Task: estimate the LAK on r2SCAN geometries result for an In atom (bonded to 6 O; 3.57 Å from the defect) at an O vacancy holding two H (charge 0; as two H on metals; the missing O was bonded to 2 In and 2 Zn; nearest metals Zn at 1.9 Å, In at 2.2 Å, Zn at 2.5 Å, In at 2.5 Å and Zn at 3.0 Å) in amorphous indium gallium zinc oxide with an atomic ratio of In:Ga:Zn = 3:1:1 (remark: such values missed their lab check, which had only other elements; a learned potential made the glass).
Answer: ¹¹⁵In nuclear quadrupole coupling constant (C_Q) -250 MHz

Q: What does HSE06 on r2SCAN geometries give for an In atom (bonded to 5 O; 3.04 Å from the defect) at interstitial H (charge +1; as a hydroxyl; nearest metals Ga at 2.3 Å, In at 2.7 Å, In at 2.8 Å, Ga at 2.8 Å and In at 3.0 Å) in InGaZnO₄ in the amorphous state (remark: such values missed their lab check, which had only other elements; a learned potential made the glass)?
A: The ¹¹⁵In nuclear quadrupole coupling constant (C_Q) is 296 MHz.

Task: estimate the r2SCAN with semicore states result for an In atom (bonded to 5 O at 2.03 to 2.27 Å) in amorphous indium gallium zinc oxide with an atomic ratio of In:Ga:Zn = 1:1:2 (no defects, quench #2) (remark: such values missed their lab check, which had only other elements; a learned potential made the glass).
Answer: ¹¹⁵In nuclear quadrupole coupling constant (C_Q) 342 MHz

Q: What does LAK on r2SCAN geometries give for an In atom (bonded to 4 O and 1 H; to 5 O without the defect; 1.86 Å from the defect) at interstitial H (charge -1; as H on metal; nearest metals In at 1.8 Å, In at 1.9 Å, In at 2.8 Å, In at 2.9 Å and In at 3.5 Å) in In₂O₃ in the amorphous state (remark: such values missed their lab check, which had only other elements; a learned potential made the glass; usually not the lowest form at this charge)?
A: The ¹¹⁵In nuclear quadrupole coupling constant (C_Q) is -200 MHz.

Q: What does r2SCAN give for an In atom (bonded to 6 O; 3.65 Å from the defect) at an O vacancy holding two H (charge 0; as two H on metals; the missing O was bonded to 3 In; nearest metals In at 2.0 Å, In at 2.1 Å, In at 2.3 Å, In at 2.8 Å and In at 3.3 Å) in amorphous In-Zn mixed oxide with a molar In-to-Zn ratio of 5:1 (remark: such values missed their lab check, which had only other elements; a learned potential made the glass; the sign means little, as η is near 1)?
A: The ¹¹⁵In nuclear quadrupole coupling constant (C_Q) is -196 MHz and the EFG asymmetry parameter η is 0.91.

Task: estimate the HSE06 on r2SCAN geometries result for an In atom (bonded to 6 O; 3.66 Å from the defect) at an O vacancy holding one H (charge +1; as H on metal; the missing O was bonded to 2 In and 1 Ga; nearest metals Ga at 1.8 Å, In at 2.6 Å, In at 2.6 Å, Ga at 2.9 Å and In at 3.6 Å) in amorphous In-Ga oxide (In:Ga = 3:1) (remark: such values missed their lab check, which had only other elements; a learned potential made the glass).
Answer: ¹¹⁵In nuclear quadrupole coupling constant (C_Q) -103 MHz

Task: estimate the HSE06 on r2SCAN geometries result for an In atom (bonded to 5 O; 3.74 Å from the defect) at an O vacancy holding one H (charge -1; as H on metal; the missing O was bonded to 4 In; nearest metals In at 1.9 Å, In at 2.0 Å, In at 2.3 Å, In at 2.3 Å and Ga at 3.5 Å) in amorphous indium gallium zinc oxide with an atomic ratio of In:Ga:Zn = 3:1:2 (remark: such values missed their lab check, which had only other elements; a learned potential made the glass; metals trap two of the electrons, and in HSE06 such forms are almost never as stable as charge +1).
Answer: ¹¹⁵In nuclear quadrupole coupling constant (C_Q) 115 MHz

Task: estimate the HSE06 on r2SCAN geometries result for an In atom (with a share of the trapped electrons; neighbours O at 2.23, 2.26, 2.33 and 2.43 Å; nearest metal Zn at 2.97 Å; 3.5 Å from the defect) at interstitial H (charge -1; as a hydroxyl; nearest metals Zn at 2.5 Å, Zn at 2.6 Å, In at 2.7 Å, Ga at 3.0 Å and Zn at 3.0 Å) in amorphous indium gallium zinc oxide with an atomic ratio of In:Ga:Zn = 1:3:6 (remark: such values missed their lab check, which had only other elements; a learned potential made the glass; it may ionize in a larger cell; metals trap two of the electrons, and in HSE06 such forms are almost never as stable as charge +1; includes a lasting rearrangement of the glass).
Answer: ¹¹⁵In nuclear quadrupole coupling constant (C_Q) -262 MHz and EFG asymmetry parameter η 0.48

Q: What does HSE06 on r2SCAN geometries give for an In atom (bonded to 5 O; 3.66 Å from the defect) at interstitial H (charge +1; as a hydroxyl; nearest metals In at 2.6 Å, Ga at 2.6 Å, In at 2.7 Å, Ga at 2.8 Å and In at 2.8 Å) in amorphous In-Ga-Zn oxide (In:Ga:Zn = 2:1:1) (remark: such values missed their lab check, which had only other elements; a learned potential made the glass)?
A: The ¹¹⁵In nuclear quadrupole coupling constant (C_Q) is -135 MHz.

Task: estimate the LAK on r2SCAN geometries result for an In atom (bonded to 5 O; 2.52 Å from the defect) at an O vacancy (charge 0; the missing O was bonded to 4 In; nearest metals In at 2.0 Å, In at 2.0 Å, In at 2.5 Å, In at 3.0 Å and Zn at 3.4 Å) in amorphous In-Ga-Zn oxide (In:Ga:Zn = 10:1:1) (remark: such values missed their lab check, which had only other elements; a learned potential made the glass; it may ionize in a larger cell).
Answer: ¹¹⁵In nuclear quadrupole coupling constant (C_Q) -358 MHz

Task: estimate the LAK on r2SCAN geometries result for an In atom (neighbours O at 2.04, 2.06, 2.09 and 2.23 Å; H at 1.87 Å; nearest metal Ga at 3.00 Å; 1.87 Å from the defect) at an O vacancy holding one H (charge +1; as H on metal; the missing O was bonded to 3 In; nearest metals In at 2.0 Å, In at 2.1 Å, In at 2.5 Å, Ga at 3.2 Å and In at 3.5 Å) in amorphous In-Ga mixed oxide with a molar In-to-Ga ratio of 1:1 (remark: such values missed their lab check, which had only other elements; a learned potential made the glass).
Answer: ¹¹⁵In nuclear quadrupole coupling constant (C_Q) 248 MHz and EFG asymmetry parameter η 0.21

Task: estimate the LAK on r2SCAN geometries result for an In atom (bonded to 6 O; 3.41 Å from the defect) at an O vacancy holding one H (charge +1; as H on metal; the missing O was bonded to 2 In and 1 Ga; nearest metals Ga at 1.6 Å, In at 2.1 Å, In at 2.9 Å, In at 3.1 Å and Ga at 3.2 Å) in amorphous indium gallium zinc oxide with an atomic ratio of In:Ga:Zn = 4:2:3 (remark: such values missed their lab check, which had only other elements; a learned potential made the glass).
Answer: ¹¹⁵In nuclear quadrupole coupling constant (C_Q) 110 MHz

Q: What does r2SCAN give for an In atom (bonded to 6 O; 2.35 Å from the defect) at an O vacancy holding one H (charge -1; as H on metal; the missing O was bonded to 2 In and 2 Ga; nearest metals Ga at 1.8 Å, Ga at 2.2 Å, In at 2.3 Å, In at 2.3 Å and Ga at 3.4 Å) in amorphous In-Ga-Zn oxide (In:Ga:Zn = 4:1:1) (remark: such values missed their lab check, which had only other elements; a learned potential made the glass; the structure isn't a minimum in HSE06; it may ionize in a larger cell; metals trap two of the electrons, and in HSE06 such forms are almost never as stable as charge +1)?
A: The ¹¹⁵In nuclear quadrupole coupling constant (C_Q) is -70 MHz and the EFG asymmetry parameter η is 0.19.

Task: estimate the LAK on r2SCAN geometries result for an In atom (bonded to 5 O; 3.92 Å from the defect) at an O vacancy holding one H (charge -1; as H on metal; the missing O was bonded to 2 In and 1 Zn; nearest metals In at 1.6 Å, In at 1.8 Å, Zn at 2.3 Å, In at 3.2 Å and In at 3.3 Å) in amorphous In-Zn mixed oxide with a molar In-to-Zn ratio of 1:1 (remark: such values missed their lab check, which had only other elements; a learned potential made the glass; the structure isn't a minimum in HSE06; it may ionize in a larger cell; metals trap two of the electrons, and in HSE06 such forms are almost never as stable as charge +1).
Answer: ¹¹⁵In nuclear quadrupole coupling constant (C_Q) -200 MHz

Q: What does LAK on r2SCAN geometries give for an In atom (bonded to 5 O; 2.94 Å from the defect) at interstitial H (charge +1; as a hydroxyl; nearest metals In at 2.5 Å, In at 2.7 Å, Zn at 2.8 Å, In at 2.9 Å and In at 3.0 Å) in amorphous indium gallium zinc oxide with an atomic ratio of In:Ga:Zn = 5:1:3 (remark: such values missed their lab check, which had only other elements; a learned potential made the glass)?
A: The ¹¹⁵In nuclear quadrupole coupling constant (C_Q) is -161 MHz.

Task: estimate the LAK on r2SCAN geometries result for an In atom (bonded to 6 O; 3.75 Å from the defect) at an O vacancy holding two H (charge 0; as two H on metals; the missing O was bonded to 2 In and 1 Ga; nearest metals Ga at 1.8 Å, In at 2.1 Å, Zn at 3.0 Å, In at 3.2 Å and Zn at 3.4 Å) in amorphous indium gallium zinc oxide with an atomic ratio of In:Ga:Zn = 5:1:6 (remark: such values missed their lab check, which had only other elements; a learned potential made the glass; includes a lasting rearrangement of the glass).
Answer: ¹¹⁵In nuclear quadrupole coupling constant (C_Q) 250 MHz